Simulation summary

| formula | symmetry | method | shear modulus [GPa] | Young's modulus [GPa] |
|---|---|---|---|---|
| K₃S₁₅Sc₇Zr₃ | Cm | GGA-PBEsol | 25 | 64 |
| AlHfRe₃Sc | P3̄m1 | r²SCAN | 88 | 231 |
| LaPt3Be2 | Cmmm | r²SCAN | 47 | 127 |
| As₁₆Bi₃₁S₃₂Tc | Pm | r2SCAN+rVV10 | 21 | 54 |
| MnSi | Pnma | r²SCAN | 89 | 206 |
| In₂N₉Ti₈ | R3̄m | r²SCAN | 99 | 251 |
| Hf₃MgN₄ | P6₃/mmc | r²SCAN | 167 | 403 |
| LaNiRu | Imma | GGA-PBEsol | 36 | 98 |
| RhSe2 | Pnma | r²SCAN | 48 | 124 |
| Au₂BMg₃Pt₃ | P6̄2m | r²SCAN | 42 | 115 |
| Sc₃Te₄ | Cmmm | r2SCAN+rVV10 | 35 | 86 |
| AuGe₆LuPt₅Ti₅ | Cm | r²SCAN | 61 | 162 |
| In2GaTe3 | P-3m1 | r2SCAN+rVV10 | 14 | 36 |
| BaCdSiTe₄ | Ama2 | r2SCAN+rVV10 | 14 | 35 |
| ordered Cs₃In₀.₅Ga₀.₅Nb₄W₄O₂₄ | P1 | r2SCAN+U | 49 | 125 |
| Ca₂O₈W₃ | Cm | r2SCAN+U | 61 | 161 |
| Cl₆NaRb₃Sr | R3̄c | r2SCAN+rVV10 | 10 | 26 |
| La₂LuS₁₀Zr₄ | C2/m | r²SCAN | 49 | 124 |
| Al₉Mn₃Y₂ | Cmcm | r²SCAN | 65 | 159 |
| PtSi₂ | Fm3̄m | GGA-PBEsol | 22 | 63 |
| GeZr₂ | I4/mcm | GGA-PBEsol | 88 | 216 |
| As₂SSe₂ | C2/m | r2SCAN+rVV10 | 20 | 47 |
| MgMoO₅Zn | C2/m | r²SCAN | 29 | 74 |
| GeTa4Mo4Se15 | Cm | r²SCAN | 21 | 52 |